Computed values

We ran r2SCAN+SOC on SrCaPt6Ga4 in P6/mmm and found that its formation energy is -0.92 eV/atom.
When La₄GeSb(100) in P2₁/m (12.2 Å slab) is calculated with DFT-HSE06, the work function Φ is 2.34 eV.
When platinum replacing gold in GaAu₂Sr in P6₃/mmc (sublattice concentration 1/16) is calculated with DFT-r2SCAN, the length of lattice vector a is 4.511 Å, the c-axis length is 10.66 Å, the doped-site bond distance d_avg, averaged over the 10 nearest neighbours is 2.942 Å and the volume change per atom is -0.320 %.
We ran DFT-r2SCAN on bismuth replacing sulfur in stannite HgCu₂GeS₄ (sublattice concentration 1/16) and found that its length of lattice vector a is 5.543 Å, its c-axis length is 10.67 Å, its doped-site bond distance d_avg, averaged over the 4 nearest neighbours is 2.666 Å and its volume change per atom is 2.889 %.